Simulation summary

Formula, Symmetry, Theory, Remark, Energy of mixing from Nb8Pb and Ta8Pb in the I4/mmm structure [meV/atom]
NbPbTa7, "Imm2, #44", OFR2, doubtful: it includes the strain energy of another functional's geometry, -1.982